With PBEsol, we obtain for InGaPSb (space group R3m) (-0.75% biaxial strain in the (0001) plane) a strain perpendicular to the (0001) plane of 0.389 %. Calculations on V5ZrCN5 (space group P3m1, No. 156) ((0001) biaxial strain, ε = +1%) with r²SCAN yield a strain perpendicular to the (0001) plane of -0.435 %. With PBE+D3(BJ), we obtain for Pb2SiGeN4 (space group P3m1, No. 156) ((0001) biaxial strain, ε = -1%) a strain perpendicular to the (0001) plane of 0.200 %. Calculations on Ti2Se3Te (space group P3m1) (-1% biaxial strain in the (0001) plane) with PBE+D3(BJ) yield a strain perpendicular to the (0001) plane of 0.966 %. With r2SCAN+rVV10, we obtain for WMo3Se2Te6 (space group P3m1) (-1.2% biaxial strain in the (0001) plane) a strain perpendicular to the (0001) plane of 0.613 %. Calculations on WTiSe2Te2 (space group P-6m2) (+1% biaxial strain in the (0001) plane) with rev-vdW-DF2 yield a strain perpendicular to the (0001) plane of -0.643 %. Calculations on zeta′-GaAg2 ((0001) biaxial strain, ε = +0.5%) with PBE yield a strain perpendicular to the (0001) plane of -0.369 %. Calculations on ScBi2FeO6 (space group R3) (+0.5% biaxial strain in the (0001) plane) with PBEsol yield a strain perpendicular to the (0001) plane of -0.436 %. Calculations on BiRuFe2O6 (space group R3) (+1% biaxial strain in the (0001) plane) with PBEsol (remark: doubtful) yield a strain perpendicular to the (0001) plane of -1.496 %. With PBE+D3(BJ), we obtain for In3GaSe2S2 (space group R3m) (+2% biaxial strain in the (0001) plane) a strain perpendicular to the (0001) plane of -1.463 %. Calculations on In2PI (space group P3m1, No. 156) ((0001) biaxial strain, ε = +0.8%) with PBE+D3(BJ) yield a strain perpendicular to the (0001) plane of -0.546 %. Calculations on GeBi2Sb2Te7 (space group P3m1) (+3% biaxial strain in the (0001) plane) with rev-vdW-DF2 yield a strain perpendicular to the (0001) plane of -3.220 %.